First-principles data

r2SCAN+rVV10 predicts that the band of the skeletal bend at CH bonded to two C and Hf (mixed with the skeletal bend at Hf bonded to five C and three O; bend of CH bonded to two C and Hf; 2 modes per cell) at the reacting site after the step O-H* + (O)2Hf(C5H5)(NMe2)* → (O)3Hf(C5H5)* + HNMe2 (earlier: HfCp(NMe2)3 binds at O-H and loses NMe2 as HNMe2, then the grafted group loses NMe2 as HNMe2 to another O-H) on amorphous SiO₂ surface with 4.1 OH groups per nm² (1.5 nm² surface cell) (remark: such values missed their lab check in r2SCAN+rVV10; one small patch, and a learned potential made the glass; the product may have lower forms) has an intensity-weighted centroid of the harmonic frequencies of 863 1/cm.

r2SCAN+rVV10 gives the band of the umbrella of CH3 bonded to Si (2 modes per cell) at the reacting site after the step O-H* + O-SiMe2(NMe2)* → (O)2SiMe2* + HNMe2 (earlier: SiMe2(NMe2)2 binds at O-H and loses NMe2 as HNMe2) on (0001)-oriented α-Al₂O₃ with a hydroxylated surface (15.3 bridging OH sites/nm²) (1.4 nm² surface cell) (remark: such values missed their lab check in r2SCAN+rVV10; the product may have lower forms) an intensity-weighted centroid of the harmonic frequencies of 1262 1/cm and a harmonic wavenumber after deuteration (H → D) of 1004 1/cm.

GGA-PBEsol predicts that the band of the rock of CH3 bonded to N (the 2nd highest in wavenumber of 3 such; one mode per cell) at the reacting site after the step SiMe3* → SiMe2* + Me* (earlier: SiMe3(NMe2) dissociates at its bond to NMe2) on bare ruthenium (0001) substrate (1.0 nm² surface cell) (remark: such values missed their lab check in r2SCAN+rVV10; the product may have lower forms) has a harmonic frequency of 1062 1/cm.

GGA-PBEsol gives the band of the antisymmetric Zn-O stretch of O bonded to Hf and two Zn (one mode per cell) at the reacting site before the step O-H* + O-HfCl3* → (O)2HfCl2* + HCl (earlier: HfCl4 binds at O-H and loses Cl as HCl) on amorphous InGaZnO₄ surface with 6.9 OH groups per nm² (1.2 nm² surface cell) (remark: such values missed their lab check in r2SCAN+rVV10; one small patch, and a learned potential made the glass; less sure, as it couples to atoms that were held) a harmonic frequency of 441 1/cm.

GGA-PBEsol predicts that the band of the Si-N stretch of NH2 bonded to Hf and Si (the lower in wavenumber of 2 such; one mode per cell) at the reacting site after the step N-H* + N-HfCl3* → (N)2HfCl2* + HCl (earlier: HfCl4 binds at N-H and loses Cl as HCl) on β-Si₃N₄(0001) with 6.0 NH₂/nm² and 6.0 NH/nm² (1.5 nm² surface cell) (remark: such values missed their lab check in r2SCAN+rVV10; another conformer than in r2SCAN+rVV10; the product may have lower forms; less sure, as it couples to atoms that were held) has a harmonic frequency of 739 1/cm.

rev-vdW-DF2 predicts that the band of the wag of H bonded to B and Ge (mixed with the rock of BH2 bonded to two Ge; twist of BH2 bonded to two Ge; one mode per cell) at the reacting site after the step B2H6(g) → BH3* + BH3(g) (at two bonded surface atoms (bare Ge and bare Ge)) on otherwise hydrogen-terminated Si(110) surface (1.3 nm² surface cell) (remark: the product may have lower forms) has a harmonic frequency of 415 1/cm.

rev-vdW-DF2 gives the band of the bend of OH bonded to three Hf (the higher in wavenumber of 2 such; one mode per cell) at the reacting site after the step O-H* + O-MoO2Cl* → (O)2MoO2* + HCl (earlier: MoO2Cl2 binds at O-H and loses Cl as HCl) on hydroxylated m-HfO₂(1̄11) (2.3 terminal OH and 2.3 μ-OH per nm²) (1.3 nm² surface cell) (remark: such values missed their lab check in r2SCAN+rVV10; other bonds also changed, which the equation doesn't show; the product may have lower forms) a harmonic frequency of 850 1/cm.